Calculated properties

- hexagonal TaP (P-6m2): PBE modulus of rigidity 125 GPa, elastic modulus 311 GPa